With r2SCAN+rVV10, we obtain for a single Pt adatom supported on a MoSe₂ monolayer sheet a distance to the nearest Se atom (at the easiest hop's saddle) of 2.39 Å, a height above the clean surface's outermost atom (at the easiest hop's saddle) of 1.62 Å, a Bader charge (at the easiest hop's saddle) of -0.08 e and a magnitude of its Hirshfeld spin moment (at the easiest hop's saddle) of 0.00 μB.